Simulation summary

gaseous RhH(C2H4)(acac)F, acac: acetylacetonate by ωB97X-D3(BJ) (remark: a species has a lower, rearranged form) → permanent electric dipole moment (μ) 5.23 D
gaseous Cu(Si(CH2)(CH3)2(CHCH2))(hfac), hfac: hexafluoroacetylacetonate by ωB97X-D3(BJ) → permanent electric dipole moment (μ) 3.84 D
gaseous W(OOH)Cl4 by ωB97X-D3(BJ) → permanent electric dipole moment (μ) 2.05 D
gaseous Hf(iPr)(NMe2)3, name: tris(dimethylamido)(isopropyl)hafnium by ωB97M-V without VV10//ωB97X-D3(BJ) → magnitude of the dipole moment 1.51 D
gaseous Ti(CH3CH2O)I3 by ωB97X-D3(BJ) → permanent electric dipole moment (μ) 3.87 D
gaseous Zr(OMe)4(NCMe), name: (acetonitrile)tetramethoxozirconium by ωB97M-V without VV10//ωB97X-D3(BJ) → magnitude of the dipole moment 7.47 D
gaseous Hf(CH3S)F3 by ωB97X-D3(BJ) → permanent electric dipole moment (μ) 1.84 D
gaseous RuH(OSi(OH)3)(C6H6) by ωB97X-D3(BJ) → permanent electric dipole moment (μ) 5.60 D
gaseous MoH2(EtCp)(SiH3) by ωB97X-D3(BJ) → permanent electric dipole moment (μ) 2.45 D
gaseous IrH(hfac)I(CO), hfac: hexafluoroacetylacetonate by ωB97X-D3(BJ) → permanent electric dipole moment (μ) 2.61 D
gaseous Hf(CH3)2(NH2)Cp by ωB97X-D3(BJ) → permanent electric dipole moment (μ) 1.53 D
gaseous Pt(MeCp)(CH3)2F by ωB97X-D3(BJ) → permanent electric dipole moment (μ) 5.16 D